First-principles data

Q: What does LAK give for LuGa₃ (#221) (r2SCAN structure)?
A: The average Fermi velocity is 10.6 ×10⁵ m/s.